DD-PBE0 gives oxygen interstitial in a-Ga2O3 (peroxo species when q = 0, r(O–Ga) = 1.88, 2.08 Å and, for the partner atom, r(O′–Ga) = 1.88, 2.01 Å) (remark: a learned potential made the glass; not checked against measurements, and a related check on crystals missed; one site in one model) a (0/2-) transition level below the conduction band of 2.46 eV and a (0/2-) transition level above the valence band of 2.51 eV.
DFT-PBEsol predicts that the band of the antisymmetric deformation of SiH3 bonded to Si (2 modes per cell) at the reacting site after the step SiH4(g) → SiH3* + H* (at an atom of a step's edge and the lower terrace's nearest (bare Si and bare C); with very narrow terraces) on otherwise H-covered 4H-SiC(000-1) with bilayer steps (supercell cross-section 2.6 nm²) (remark: the product may have lower forms) has an ω_harm (intensity-weighted mean) of 891 1/cm.
binary-encounter-Bethe (BEB) theory on Hartree-Fock orbitals with an ωB97M-V threshold gives gaseous Al(O2CH)3 (name: tris(formato)aluminium) (remark: not checked against measurements) a total ionization cross section at an incident electron energy of 12 eV of 0.0149 Å², a total ionization cross section at an incident electron energy of 15 eV of 0.602 Å², a total ionization cross section at an incident electron energy of 20 eV of 2.70 Å², a total ionization cross section at an incident electron energy of 30 eV of 7.35 Å², a total ionization cross section at an incident electron energy of 50 eV of 12.2 Å² and a total ionization cross section at an incident electron energy of 70 eV of 14.1 Å².
RPBE-D3//r2SCAN+rVV10 predicts that W(NtBu)2(NMe2)2 adsorbed on bare anatase TiO2(101) (coverage 0.52 × 10¹⁴ cm⁻², molecular state) (remark: not checked against measurements) has an adsorption energy, negative when adsorption is favourable of -1.79 eV.
r2SCAN+rVV10//rev-vdW-DF2 gives AlH(CH3)(ads) on (Al,Ni)-terminated NiAl(110) with CO(ads) already present at 8.5 nm⁻² (cell cross-section 0.94 nm^2) (remark: the same calculation in rev-vdW-DF2 missed its lab check on clean surfaces; the layer rearranges into a higher form than its reference, and a lower one may exist; it binds differently on the clean surface) a ΔE_ads relative to the clean surface (positive = weaker adsorption) of 0.89 eV.
r2SCAN-D4//ωB97X-D3(BJ) gives the gas-phase ion-pair formation e⁻ + AlH3(C2H4) → AlH2(C2H4)⁺ + H⁻ + e⁻ (remark: not checked against measurements) a thermodynamic threshold (T = 0 K) of 8.96 eV.
HSE06 on r2SCAN geometries gives Pb on Si's site at the Lomer edge dislocation in Si [Fd-3m] (Burgers vector 1/2⟨110⟩, line along ⟨110⟩, glide plane (001), core structure: 5/7 ring, one defect per 15.4 Å of line) (remark: not checked against measurements; the crystal between the cell's cores is strongly sheared) an equilibrium charge state q at the dislocation core for E_F = E_VBM + E_g/2 of 0.00 e and a most stable charge state in the bulk with the Fermi level at mid-gap of 0.00 e.
rev-vdW-DF2//r2SCAN+rVV10 gives chlorotrimethylsilane adsorbed on bare Mo(110) (1.12 nm² cell) (remark: this method missed its lab check on desorption) a non-dissociative adsorption energy (negative if bound) of -0.68 eV.